Calculated properties

Q: What does DFT-PBE give for GaAlZn3O6 (space group Pm, no. 6)?
A: The ΔH_f is -1.8 eV per atom.